Simulation summary

Q: What does r2SCAN+rVV10 give for Zn3GeO4 in R3m (+0.5% biaxial strain in the (0001) plane)?
A: The calculated energy gap is 0.6 eV.

Task: estimate the r2SCAN meta-GGA result for Fe1 S1 Te1 in #31 (+2.25% shear strain between [001] and [100]).
Answer: calculated energy gap 0.7 eV

Q: What does HSE06@PBE give for LaBiGa2O6 in P4/mmm (at 3 GPa)?
A: The calculated energy gap is 4.0 eV.

Task: estimate the r2SCAN+rVV10 result for PbSi2S in Cm (at 1.5 GPa).
Answer: calculated energy gap 0.0 eV

Task: estimate the HSE06 hybrid DFT result for Li2VBiO6 in R3 (on the lattice of Li2NbBiO6).
Answer: calculated energy gap 2.4 eV

Q: What does HSEsol give for Cd2 Se1 Te1 in #160 (-1.5% biaxial strain in the (0001) plane)?
A: The calculated energy gap is 0.9 eV.

Task: estimate the WC result for TaV in Cmmm.
Answer: calculated energy gap 0.0 eV

Task: estimate the PBE+D3(BJ) result for 1T-HfS2 in P-3m1 (-3% biaxial strain in the (0001) plane).
Answer: calculated energy gap 0.6 eV
Measurements on unstrained HfS2 (P-3m1) find a band gap of 1.96 eV (indirect).

Task: estimate the DFT (PBE) result for 2H-zinc(II) selenide.
Answer: calculated energy gap 1.3 eV
When ZnSe (P63mc) is measured, the band gap is 2.83 eV (wurtzite, 300 K, direct).

Task: estimate the DFT-LDA result for O2 Sn1 Zn1 in #99 (at 4 GPa).
Answer: calculated energy gap 0.9 eV

Q: What does LAK give for Cd1 Hg2 Te4 Zn1 in #25 (-1.2% uniaxial strain along [001])?
A: The calculated energy gap is 0.5 eV.

Q: What does DFT (PBE) give for O4 Ru1 W1 in #65 (-2.4% biaxial strain in the (001) plane)?
A: The calculated energy gap is 0.0 eV.

Task: estimate the HSE03 result for wurtzite magnesium sulphide.
Answer: calculated energy gap 4.3 eV

Q: What does HSE06@PBE give for yttrium(III) oxide (Y2O3) in #167?
A: The calculated energy gap is 6.1 eV.
Measurements on Y2O3 (cubic, Ia-3) find a band gap of 5.6 eV.

Q: What does LAK give for Si4 Ta3 Zr1 in #6?
A: The calculated energy gap is 0.0 eV.

Task: estimate the PW91 result for Al5 Co4 Ni1 in #83.
Answer: calculated energy gap 0.0 eV

Q: What does DFT (PBEsol) give for ZrO2 in I41/amd (on the lattice of TiO2)?
A: The calculated energy gap is 3.8 eV.
In experiments on unstrained ZrO2 (phase not stated), the band gap is 5.8 eV (indirect).

Task: estimate the DFT-LDA result for Fe1 Mn1 Ni6 in #123 (+1.5% biaxial strain in the (100) plane).
Answer: calculated energy gap 0.0 eV

Task: estimate the r2SCAN meta-GGA result for Ag1 F3 Hg2 in #164.
Answer: calculated energy gap 0.0 eV

Q: What does r2SCAN meta-GGA give for Al1 As1 B2 P2 in #156 (+1% biaxial strain in the (10-10) plane)?
A: The calculated energy gap is 0.0 eV.

Q: What does revPBE give for Au2 In3 Sn1 in #166 (R-3m order with 25% unlike pairs)?
A: The calculated energy gap is 0.0 eV.

Q: What does GW (G₀W₀@PBE) give for 3R-copper indium oxide?
A: The calculated energy gap is 1.3 eV.

Q: What does DFT (PBE) give for cubic barium tin oxide (+2.4% biaxial strain in the (110) plane) (remark: doubtful: the gap is so narrow that the bands may be crossed or inverted)?
A: The calculated energy gap is 0.1 eV.
In the lab, unstrained BaSnO3 (perovskite, Pm-3m) shows a band gap of 3.0 eV (approximate).

Task: estimate the HSE03 result for Pb3Mo2O7 in I4/mmm.
Answer: calculated energy gap 0.0 eV